We ran PBEsol+DMFT at 600 K on Nb5Sr2O9 [P4/mmm, tetragonal] and found that its relative DMFT spectral weight of the magnetic ions at the poorer gap edge (taken as 0 for no gap or a gap set by a wide band) is 0.00 %.
We ran r2SCAN+DMFT at 600 K with a fixed double counting on Ti2CrRh [P4/mmm] and found that its relative DMFT spectral weight of the magnetic ions at the poorer gap edge (taken as 0 for no gap or a gap set by a wide band) is 0.00 %.